Computed values

r2SCAN run on Mg3HfZr3 (P6_3/m) finished: average volume of magnesium atoms by Bader partitioning = 9.5 Å³, average volume of hafnium atoms by Bader partitioning = 32.1 Å³, average volume of zirconium atoms by Bader partitioning = 32.2 Å³
r²SCAN+rVV10 run on C5H6LiN3O3 (P2_1/c) finished: average volume of lithium atoms by Bader partitioning = 3.1 Å³, average volume of carbon atoms by Bader partitioning = 7.3 Å³, average volume of oxygen atoms by Bader partitioning = 16.1 Å³, average volume of nitrogen atoms by Bader partitioning = 14.9 Å³, average volume of hydrogen atoms by Bader partitioning = 3.5 Å³
r2SCAN run on Ac2Sc2Ge2C (I4/mmm) finished: average volume of actinium atoms by Bader partitioning = 29.1 Å³, average volume of scandium atoms by Bader partitioning = 11.2 Å³, average volume of germanium atoms by Bader partitioning = 37.2 Å³, average volume of carbon atoms by Bader partitioning = 17.5 Å³
r²SCAN+rVV10 run on Cs2Ag2SrI6 (C2/m) finished: average volume of cesium atoms by Bader partitioning = 43.9 Å³, average volume of silver atoms by Bader partitioning = 25.0 Å³, average volume of strontium atoms by Bader partitioning = 20.3 Å³, average volume of iodine atoms by Bader partitioning = 55.3 Å³
r2SCAN run on CaPr2B10O19 (C2) finished: average volume of calcium atoms by Bader partitioning = 11.8 Å³, average volume of praseodymium atoms by Bader partitioning = 16.8 Å³, average volume of boron atoms by Bader partitioning = 1.3 Å³, average volume of oxygen atoms by Bader partitioning = 13.9 Å³
r²SCAN+rVV10 run on C30H12F6N2O2S4 (P-1) finished: average volume of carbon atoms by Bader partitioning = 9.3 Å³, average volume of hydrogen atoms by Bader partitioning = 6.0 Å³, average volume of oxygen atoms by Bader partitioning = 19.2 Å³, average volume of nitrogen atoms by Bader partitioning = 16.7 Å³, average volume of sulfur atoms by Bader partitioning = 24.8 Å³, average volume of fluorine atoms by Bader partitioning = 15.0 Å³
r2SCAN run on Ca2Pt3Ga4Si (P-4m2) finished: average volume of calcium atoms by Bader partitioning = 13.5 Å³, average volume of platinum atoms by Bader partitioning = 26.3 Å³, average volume of gallium atoms by Bader partitioning = 15.1 Å³, average volume of silicon atoms by Bader partitioning = 19.0 Å³
r2SCAN run on Ca2Co2Ir3B4 (Fmmm) finished: average volume of calcium atoms by Bader partitioning = 12.3 Å³, average volume of cobalt atoms by Bader partitioning = 12.3 Å³, average volume of iridium atoms by Bader partitioning = 18.4 Å³, average volume of boron atoms by Bader partitioning = 9.1 Å³